First-principles data

At the hybrid DFT (HSE06) level, a vacancy of N in beta-Si3N4 in P63/m (charge -2, spin 1/2, on the N site with 3 Si at a mean 1.74 Å, about Cs symmetry, nucleus: N with 3 Si at 1.70 to 1.83 Å, 1.83 Å from the atom with the most spin) shows a nitrogen-14 hyperfine interaction tensor eigenvalue closest to zero of 41.2 MHz, a ¹⁴N HFC principal value Aii (second largest in magnitude) of 41.5 MHz, a principal ¹⁴N hyperfine coupling constant of largest magnitude of 48.3 MHz and a core polarisation term of the ¹⁴N isotropic HFCC of -1.41 MHz.

According to hybrid DFT (HSE06), a vacancy of Si in Si2N2O in Cmc21 (charge -3, spin 1/2, about C1 symmetry, nucleus: N with 2 Si at 1.63 to 1.64 Å, 2.77 Å from the atom with the most spin) has a nitrogen-14 hyperfine interaction tensor eigenvalue closest to zero of 24.1 MHz, a ¹⁴N HFC principal value Aii (second largest in magnitude) of 24.5 MHz, a principal ¹⁴N hyperfine coupling constant of largest magnitude of 50.9 MHz and a core polarisation term of the ¹⁴N isotropic HFCC of -8.36 MHz.

According to hybrid DFT (HSE06), the V_Ga–F_N center in wurtzite gallium nitride in P6₃mc, #186 (charge +2, spin 3/2, about Cs symmetry, nucleus: N with 3 Ga at 1.93 to 1.94 Å, with the most spin, mean of 3 alike) (remark: a state with opposed spins is lower; the ground state is unsure) has a nitrogen-14 hyperfine interaction tensor eigenvalue closest to zero of -1.88 MHz, a ¹⁴N HFC principal value Aii (second largest in magnitude) of -1.95 MHz, a principal ¹⁴N hyperfine coupling constant of largest magnitude of 37.2 MHz and a core polarisation term of the ¹⁴N isotropic HFCC of -13.3 MHz.

According to hybrid DFT (HSE06), the Hᵢ–V_N center in hexagonal boron nitride (at the measured lattice, charge -1, spin 1/2, about Cs symmetry, nucleus: N with 3 B at 1.44 to 1.45 Å, 3.28 Å from the atom with the most spin, mean of 2 alike) has a nitrogen-14 hyperfine interaction tensor eigenvalue closest to zero of 1.82 MHz, a ¹⁴N HFC principal value Aii (second largest in magnitude) of 1.85 MHz, a principal ¹⁴N hyperfine coupling constant of largest magnitude of 3.05 MHz and a core polarisation term of the ¹⁴N isotropic HFCC of -0.27 MHz.

According to hybrid DFT (HSE06), B on Al's site next to a vacancy of Al in wurtzite AlN in P63mc (charge 0, spin 3/2, about C1 symmetry, nucleus: N with 3 Al at 1.86 to 1.88 Å, 3.51 Å from the atom with the most spin) has a nitrogen-14 hyperfine interaction tensor eigenvalue closest to zero of -0.51 MHz, a ¹⁴N HFC principal value Aii (second largest in magnitude) of -0.56 MHz, a principal ¹⁴N hyperfine coupling constant of largest magnitude of 32.3 MHz and a core polarisation term of the ¹⁴N isotropic HFCC of -10.9 MHz.

According to hybrid DFT (HSE06), Nᵢ in IGZO in P2/m, #10 (Ga and Zn ordered in rows, charge +1, spin 1, about Cs symmetry, nucleus: N with 1 O at 1.24 Å and 2 In at 2.26 Å, part of the defect and with the most spin) (remark: this charge is never the stable one) has a nitrogen-14 hyperfine interaction tensor eigenvalue closest to zero of -13.6 MHz, a ¹⁴N HFC principal value Aii (second largest in magnitude) of 32.6 MHz, a principal ¹⁴N hyperfine coupling constant of largest magnitude of 43.8 MHz and a core polarisation term of the ¹⁴N isotropic HFCC of -32.9 MHz.